r²SCAN+U run on VRu2O4F2 (Cmmm) finished: cell volume per atom = 11 Å^3/atom